Computed values

Pt9Zn2Sb in P4/mmm; LDA; net magnetic moment: 0.00 μB per atom
Li5Ga4 in P-3m1; r2SCAN+rVV10; net magnetic moment: 0.00 μB per atom
Ca7Mg24BeO32 in Cm; r2SCAN0; net magnetic moment: 0.00 μB per atom
CaNiVO(PO4)2 in Pnma; r2SCAN+U; net magnetic moment: 0.00 μB per atom
aluminum monoselenide (AlSe) in R-3m; vdW-DF3-opt2; net magnetic moment: 0.00 μB per atom
U2ScNi9 in R3m; r2SCAN; net magnetic moment: 0.00 μB per atom
Ag2CuSbS4 in I-42m; r2SCAN+rVV10; net magnetic moment: 0.00 μB per atom
Bi11In20WSe48 in P1; r2SCAN+rVV10; net magnetic moment: 0.00 μB per atom
Ge7TaTe16 in I-4; r2SCAN+rVV10; net magnetic moment: 0.00 μB per atom
Cd4ZnO5 in Cmc2_1; HSE06; net magnetic moment: 0.00 μB per atom
Ag2CdGeS4 in Pna2_1; HSE06; net magnetic moment: 0.00 μB per atom
Th3N4 in R-3m; r2SCAN; net magnetic moment: 0.00 μB per atom